Simulation summary

* Ni3In2Se2 shandite: r2SCAN+SOC density of states N(E) averaged over approximately EF ± 0.4 eV 0.473 states/eV per atom
* SrPdZnGe2 [I-4m2], (1 0 0) surface plane, 6.4 Å thick film: r2SCAN+SOC E_surf 1.03 J m-2
* Ti2Ga [Cmcm], (0 0 1) surface plane, 4.5 Å thick film: r2SCAN+SOC (remark: doubtful: it includes the strain energy of another functional's geometry) E_surf 1.96 J m-2
* LaAl3Ge2 [P63/mmc], neutral hydrogen in an interstitial position, 48 atoms per supercell, pure elements as reference: r2SCAN+rVV10 (remark: doubtful: it includes the strain energy of another functional's geometry) ΔEf -0.04 eV
* CaInGaF6 [P312]: AM05 average electronic part of the relative permittivity 2.487, zero-frequency electronic refractive index (directional average) 1.577
* InGaAl2N4 [I-42m], neutral Ga vacancy, 32-atom cell: TASK net spin magnetisation per cell 3 μ_B, largest local magnetic moment (spin contribution) 0.523 μ_B
* MgCd2S3 [Immm], (0 1 0) surface plane, 10.7 Å thick film: rev-vdW-DF2 computed bandgap 0.81 eV
* SrAg2InGa [Imm2], (0 1 0) surface plane, 4.5 Å thick film: HSE06 computed bandgap 0.00 eV
* Rb4RhO5 [I4]: HSE06 computed largest energy gap near the Fermi level 1.975 eV, computed ε(lowest unoccupied) − ε(highest occupied) 1.975 eV, largest local magnetic moment (spin contribution) 1.300 μ_B
* CaAlF6 [Fm-3m], (0 0 1) surface plane, 12.1 Å thick film: r2SCAN E_surf 0.34 J m-2
* HfO2 (hafnium(IV) oxide) [Pmn21], (1 0 0) surface plane, 6.8 Å thick film: HSE06 (remark: doubtful: two programs disagree under PBEsol) computed bandgap 5.06 eV [experiment: bulk HfO2 (monoclinic, P21/c): band gap 5.7 eV]
* SrPb4S5 [Immm]: PET-OMat-S (machine-learned potential) E_form -0.87 eV atom⁻¹